Simulation summary

Cu (Fm-3m, No. 225), (111) cleavage through a layer of substitutional V on Cu sites, 4.52 V per nm² or 1 per 4 primitive cells of the plane, neutral cell, cut between atomic planes 2.06 Å apart; r2SCAN; decohesion energy without relaxation at a separation of 2.2 Å beyond the equilibrium interplanar spacing: 2.987 J/m^2; unrelaxed W_sep at large separation: 3.283 J/m^2
amorphous In-Ga oxide (In:Ga = 2:1), In atom (bonded to 5 O; 2.93 Å from the defect) at an O vacancy (charge +2; the missing O was bonded to 2 In and 1 Ga; nearest metals Ga at 1.8 Å, In at 2.5 Å, In at 2.6 Å, In at 2.9 Å and In at 3.4 Å); HSE06 on r²SCAN geometries (remark: such values missed their lab check, which had only other elements; a learned potential made the glass; includes a lasting rearrangement of the glass); quadrupole coupling constant C_Q of ¹¹⁵In: 211 MHz
the reaction Zn(C2H5)Cl* → ZnCl* + C2H5* on Ru(0001); harmonic transition-state theory on rev-vdW-DF2 (remark: this method missed its lab check on barriers; only an estimate, as no saddle converged; a reactant or product has no intact minimum); log10 of the reverse rate constant in s⁻¹ at 300 °C, per site at unit coverages: -4.6
single Ru adatom on monolayer MoS2 under 3% of biaxial tension; transition-state theory on PBEsol with r²SCAN+rVV10's prefactor (remark: the same calculation in r2SCAN+rVV10 missed its lab check on barriers); adatom hop rate per path along the easy diffusion direction at 25 °C: 0.0017 s⁻¹; adatom hop rate per path along the easy diffusion direction at 100 °C: 2.1 s⁻¹; adatom hop rate per path along the easy diffusion direction at 250 °C: 7600 s⁻¹; adatom hop rate per path along the easy diffusion direction at 400 °C: 700000 s⁻¹
TiSi2(001) (Strukturbericht C54, clean surface), F atom (bonded to C; one of 3 alike) of intact adsorbed CF3COOH, coverage 0.64 per nm²; RPBE ΔSCF on r²SCAN+rVV10 geometries (remark: its lab check passed, but had no case like this; the thin slab distorts; the surface is metastable, as it has a lower form); Fermi-referenced F 1s XPS binding energy calibrated to a single measured peak: 688.42 eV
reactant complex of the gas-phase reaction Al(CH3CH(CH3)O)(CH3)2 + Si(NH2)(OSiH3)3 → Al(CH3)2(NH2) + Si(OSiH3)3(OCH(CH3)2), singlet; second reactant: a molecular model of an amino group on oxide; surface modeled: silicon oxynitride; PBE0-D3(BJ)//ωB97X-D3(BJ) (remark: not checked against measurements); enthalpy relative to the separated reactants at 298 K: -111.4 kJ/mol
polar orthorhombic (Pca21) HfO2 with Zr on 25% of the cation sites, with the dopants filling adjacent cation planes in turn, normal to the polar phase's a axis, stress-free, Hf24Zr8O64 cell; r2SCAN (remark: not checked against measurements); Hill-averaged bulk modulus: 219 GPa; Hill-averaged shear modulus: 116 GPa
amorphous ternary oxide containing gallium and zinc in a mole ratio of 5 to 1, O atom (neighbours Ga at 1.84 Å (which has 3 O), Ga at 1.87 Å (4 O), Ga at 1.94 Å (5 O); 2.93 Å from the defect) at an O vacancy holding one H (charge 0; as H on metal; the missing O was bonded to 2 Ga and 1 Zn; nearest metals Ga at 1.7 Å, Ga at 1.8 Å, Zn at 2.4 Å, Ga at 2.9 Å and Ga at 3.1 Å); r2SCAN (remark: not checked against measurements; a learned potential made the glass; this form is never the stable one in HSE06); ¹⁷O isotropic hfcc: -39.6 MHz; principal value of A(¹⁷O) with the smallest magnitude: -27.8 MHz; intermediate-magnitude principal value of the ¹⁷O hyperfine tensor: -28.0 MHz; largest-magnitude ¹⁷O A-tensor principal component: -62.8 MHz
Chevrel phase LiMo6Se8, r2SCAN structure; r²SCAN+SOC; average Fermi velocity: 1.58 ×10⁵ m/s
monoclinic (P21/c) HfO2 with La on 12.5% of the cation sites and Nb on 12.5% of the cation sites, stress-free, one quasi-random Hf24La4Nb4O64 cell; PBEsol (remark: not checked against measurements); min(apc, bpc, cpc): 5.157 angstrom; second-longest pseudocubic lattice parameter: 5.246 angstrom; length of the longest pseudocubic cell edge: 5.315 angstrom
reaction Si3H8* + Cl* → SiH3SiH2SiH2* + HCl* on Sc/Si-terminated ScSi(010) (axes c < a < b); harmonic transition-state theory on optB88-vdW//rev-vdW-DF2 (remark: the same calculation in rev-vdW-DF2 missed its lab check on barriers; the program warned about an electronic state; freeing the products takes more than this barrier; only an estimate, as no saddle converged; a reactant or product has no intact minimum); log10 k_fwd (s⁻¹ per site, unit coverages) at 200 °C: -9.1; log10 k_fwd (s⁻¹ per site, unit coverages) at 300 °C: -4.9; log10 k_fwd (s⁻¹ per site, unit coverages) at 400 °C: -2.0
the reaction Si2H6* + F* → SiH3SiH2* + HF* on Si-terminated Mo3Si(110); rev-vdW-DF2; d(Si–H) at the transition state for the bond being cleaved: 2.03 angstrom; H–F distance in the transition state, forming bond: 1.29 angstrom; imaginary frequency of the transition state (magnitude, rigid slab): 1123 cm-1; Bader charge on the adsorbate in the transition state (net): -0.71 e; zero-point energy contribution to the forward activation barrier: -0.08 eV
Si(100)(2×1) with two H atoms per dimer (one on each Si), etch step (*Si)2(*SiH)Si(OH) + HF(g) → (*Si)(*SiH)SiF(OH) + *SiH (HF breaking the Si-Si back bond), 1.18 nm² cell; HSE06-D3(BJ)//r²SCAN+rVV10 (remark: r2SCAN+rVV10 missed its lab check on barriers; a lower path may exist); barrier height ΔE‡ above the adsorbed pre-reaction complex: 1.98 eV; transition-state energy relative to the separated reactants: 1.48 eV; backward activation energy Ea,b: 2.07 eV
HF2⁻-induced splitting of the Si–N bond of the water-solvated silicon nitride cluster Si(NH2)2F-NHSiH3, no further explicit waters, etchant at 1 mol/L, associative path; DLPNO-CCSD(T)/CBS//B3LYP-D4 plus ωB97M-V/SMD solvation (remark: this method missed its lab check; the change with temperature is unreliable; probably overstates the barrier, as another protonated group would leave first; with so few waters the separated reactants lie too high, so the etchant seems too reactive; ωB97M-V's Si-N barriers are far below those from measured etch rates); log10 of the reaction rate per bond in 1/s from the Eyring equation at 80 °C with 1 M etchant: 5.9
gaseous PdOBr⁺, triplet, cation of: bromooxopalladium; ωB97X-D3(BJ) (remark: a ground state's spin is unsure); harmonic vibrational wavenumber (mode 1 of 4, in increasing order): 77 cm-1; harmonic vibrational wavenumber (mode 2 of 4, in increasing order): 90 cm-1; harmonic vibrational wavenumber (mode 3 of 4, in increasing order): 179 cm-1; harmonic vibrational wavenumber (mode 4 of 4, in increasing order): 634 cm-1
TiN (100), bare, reaction Ru(C6H6)(chd) → Ru(chd)* + C6H6* (Ru(C6H6)(chd) = (benzene)(1,3-cyclohexadiene)ruthenium) at a full inhibitor layer of acetylacetone (enol) (bound by Hacac → C5H7O2* + ½ H2; 3.4 per nm²), 1.78 nm² cell, gas at 10 Pa; transition-state theory on rev-vdW-DF2//r²SCAN+rVV10 (remark: not checked against measurements; a structure isn't fully relaxed; a surface atom is drawn up, over an unknown barrier; from a constrained structure, not a true saddle; its electronic state is in doubt; with estimated vibrations); log10 of the rate constant from the adsorbed state in s⁻¹ at 250 °C: -47.3
amorphous In-Ga-Zn-O (In:Ga:Zn = 2:1:2), In atom (bonded to 5 O; 2.70 Å from the defect) at interstitial H (charge -1; as a hydroxyl; nearest metals In at 2.6 Å, Zn at 2.7 Å, In at 2.7 Å, In at 2.7 Å and In at 2.8 Å); HSE06 on r²SCAN geometries (remark: such values missed their lab check, which had only other elements; a learned potential made the glass; it may ionize in a larger cell; metals trap two of the electrons, and in HSE06 such forms are almost never as stable as charge +1; includes a lasting rearrangement of the glass); quadrupole coupling constant C_Q of ¹¹⁵In: 312 MHz
HfCl4 on a-SiO2 with 2.1 Me3SiO and 2.1 OH per nm², coverage 0.69 per nm², intact; RPA+rSE@PBEsol//r²SCAN+rVV10 (remark: not checked against measurements; distant slab atoms move, so it may depend on the cell's size; one small patch, and a learned potential made the glass; the surface is metastable, as it has a lower form); E_ads (negative for stable adsorption): -1.46 eV
the reaction AlBr* → Al* + Br* on Mo(321); harmonic transition-state theory on r²SCAN+rVV10//rev-vdW-DF2 (remark: the same calculation in rev-vdW-DF2 missed its lab check on barriers); log₁₀ of the forward rate constant kf (s⁻¹) at 200 °C: 11.1; log₁₀ of the forward rate constant kf (s⁻¹) at 300 °C: 11.3; log₁₀ of the forward rate constant kf (s⁻¹) at 400 °C: 11.4; log10 of the reverse rate constant in s⁻¹ at 300 °C, per site at unit coverages: 7.5; log10 of the reaction probability per gas-surface collision at 300 °C: 0.0
gaseous ReO3(NH2)⁻, doublet, anion of: amidotrioxorhenium; ωB97X-D3(BJ); zero-point vibrational energy (ZPVE): 0.934 eV; ω_min (harmonic): 140 cm-1; highest ν_harm: 3701 cm-1
amorphous Al2O3, one Ar atom; r²SCAN on r²SCAN+rVV10 geometries (remark: not checked against measurements; a learned potential made the glass; in some cells the gas only turns or shifts at the saddle, or a lower path may be missing, or counted from a lower form of the glass); median diffusion activation energy ED (5 cells, maximum along the most favourable pathway through the glass, measured from the most stable site): 3.81 eV
the reaction MoO2(NH3)Br2* → MoO2Br2* + NH3* on Mo/N-terminated β-Mo2N(001); rev-vdW-DF2 (remark: this method puts whole depositions too far uphill; the program warned about an electronic state); surface reaction energy ΔE, each adsorbate in its own cell: -0.17 eV
Σ79 (11 1 6)[11-2] symmetric tilt grain boundary in bcc W; PBEsol (remark: not checked against measurements); work of separation per unit area: 5.13 J/m^2
bare Ir(111), surface Ir atom (bonded to 9 Ir, and to Cl and Al of the adsorbate; 0.1 Å above the adsorbate-free surface's top heavy atom) beside intact adsorbed AlMeCl2, coverage 0.98 per nm²; r²SCAN on r²SCAN+rVV10 geometries; ground-state Bader charge of Ir: 0.03 e; final-state partial charge on Ir from Bader analysis, including the charge of the core hole: -0.12 e